DFT results

## Sr5YZn6 (space group Cmmm)
r2SCAN meta-GGA results
energy of formation: -0.18 eV/atom

## Rb<sub>2</sub>OSeCl<sub>4</sub> (space group #63)
r²SCAN+rVV10 results
energy of formation: -1.48 eV/atom